Compound, Symmetry, Method, Calculated offset of the absorption onset above the band gap [eV], Photon energy at which the direct absorption coefficient reaches 10 μm⁻¹ [eV], Direct absorption coefficient at 589 nm [per μm], Limiting efficiency of a 0.5-micrometre-thick solar cell based on the direct absorption spectrum [%]
Zr2RuPdSb2, I-42d, r²SCAN shifted to the HSE06 gap, 0.63, 2.15, 7.4, 17.9
C20H24Mo2N2O8, P-1, r²SCAN+rVV10 shifted to the HSE06 gap, 0.07, 2.80, 0.00, 10.6
PbSnTe2, R3m, r²SCAN shifted to the HSE06 gap+SOC, 0.41, 1.01, 66, 1.2
MgTi2(PO4)3, R-3c, r²SCAN+U shifted to the HSE06 gap, 0.01, 0.52, 0.00, 3.9